DFT results

surface reaction SiClOCH(CH$_3$)$_2$_ads → CH$_3$CH(CH$_3$)O_ads + SiCl_ads on C54 TiSi$_2$(111), Si termination; optB88-vdW//rev-vdW-DF2 (remark: the same calculation in rev-vdW-DF2 missed its lab check); E$_{TS}$ − E$_{IS}$, with the adsorbed reactant as initial state: 0.71 eV
Al(CH$_2$CHCH$_2$)(CH$_3$)* → Al(CH$_2$CHCH$_2$)* + CH$_3$* on Al/Ir-terminated IrAl(110); optB88-vdW//rev-vdW-DF2 (remark: the same calculation in rev-vdW-DF2 missed its lab check; the saddle has no imaginary mode on a rigid slab); E$_{TS}$ − E$_{IS}$, with the adsorbed reactant as initial state: 0.93 eV
surface reaction MoOCl$_4$_ads → MoCl$_4$_ads + O_ads on Mo(110) with 23.2 × 10¹⁴ cm⁻² of preadsorbed B, A = 1.12 nm²; rev-vdW-DF2 (remark: this method missed its lab check on clean surfaces' barriers; an adsorbed state may be short-lived; an earlier saddle may be higher); E$_{TS}$ − E$_{IS}$, with the adsorbed reactant as initial state: 1.01 eV
the reaction Rh(C2H4)2(Cp)* → Rh(cyclo[CCHCHCHCH])(C2H4)2* + H* on Rh(111) precovered with 5.1 H per nm², 1.57 nm² cell; optB88-vdW//rev-vdW-DF2 (remark: the same calculation in rev-vdW-DF2 missed its lab check on clean surfaces' barriers); E$_{TS}$ − E$_{IS}$, with the adsorbed reactant as initial state: 0.58 eV; E$_{TS}$(covered) − E$_{TS}$(clean), both relative to the gas phase: 0.04 eV
CH$_2$C(CH)OH(ads) → CH$_2$COH(ads) + CH(ads) on Ir(111); r2SCAN+rVV10//rev-vdW-DF2 (remark: the same calculation in rev-vdW-DF2 missed its lab check); E$_{TS}$ − E$_{IS}$, with the adsorbed reactant as initial state: 0.55 eV
*CH$_3$CHCH → *CH$_2$CHCH + *H on theta-CuAl$_2$(001) (Al-terminated); RPBE//rev-vdW-DF2; E$_{TS}$ − E$_{IS}$, with the adsorbed reactant as initial state: 1.29 eV
CH$_3$NH(ads) → CH$_3$N(ads) + H(ads) on the Ru(10-11) surface; rev-vdW-DF2 (remark: this method missed its lab check); E$_{TS}$ − E$_{IS}$, with the adsorbed reactant as initial state: 0.71 eV
the reaction COOH* → CO* + OH* on Si-terminated CoSi2(111); rev-vdW-DF2 (remark: this method missed its lab check); E$_{TS}$ − E$_{IS}$, with the adsorbed reactant as initial state: 0.73 eV
SiH$_3$F* → SiH$_2$F* + H* step on the Si-terminated PtSi(011) slab (axes b < a < c); RPBE//rev-vdW-DF2 (remark: the reactant is unbound in this method, so this means little); E$_{TS}$ − E$_{IS}$, with the adsorbed reactant as initial state: 0.45 eV
the reaction star-C4* → CCC* + C* on Co/Si-terminated CoSi(100), star-C4: three bare carbon atoms around a fourth; r2SCAN+rVV10//rev-vdW-DF2 (remark: the same calculation in rev-vdW-DF2 missed its lab check; the slab's lower magnetic state isn't used); E$_{TS}$ − E$_{IS}$, with the adsorbed reactant as initial state: 1.49 eV
the reaction MoO(NH3)Cl3* → MoO(NH3)Cl2* + Cl* on Mo/N-terminated β-Mo2N(001); optB88-vdW//rev-vdW-DF2 (remark: the same calculation in rev-vdW-DF2 missed its lab check); E$_{TS}$ − E$_{IS}$, with the adsorbed reactant as initial state: 0.50 eV
loss of one Cl atom from adsorbed SiClI to the surface, forming SiI* and Cl*, on Si-terminated Mo$_3$Si(110); rev-vdW-DF2 (remark: this method missed its lab check); E$_{TS}$ − E$_{IS}$, with the adsorbed reactant as initial state: 0.53 eV